Computed values

Formula & Symmetry & System & Theory & Theoretical band gap [eV] \\
\hline
Sr3RhIn3Sn2 & P-62m & - & HISS & 0.00 \\
Pb3SnS4 & C2/m & (0 1 0)-oriented surface, 4.1 Å thin film & HSE06 & 2.23 \\
BaH4O2Br2 & C2/c & (001) surface, 3.8 Å film & r²SCAN+D3(BJ)-ATM & 4.96 \\
BaSbSe2F & P21/c & nanosheet, layer count 2 & HSE12+SOC & 2.05 \\